Calculated properties

crystal & case & functional & remark & energy change from the stoichiometric interface (relative to N2 and O2 at 0 K, uncorrected) [eV per N replaced] \\
\hline
shorted parallel-plate capacitor made of (0001)-oriented WZ Al$_{0.67}$Sc$_{0.33}$N and (111)-oriented, titanium-terminated TiN electrodes & 8 cation planes thick, ordered alloy with zigzag chains of the rarer cation, rock-salt TiN strained to fit the film, abrupt single-domain model, with 1/3 N removed and 1/3 O added for each outermost cation at its top interface, polarized away from the top interface & PBEsol on r²SCAN+rVV10 geometries & not checked against measurements; the electrode is strained by up to 5.6%; includes any change in the interface's reconstruction & -1.93 \\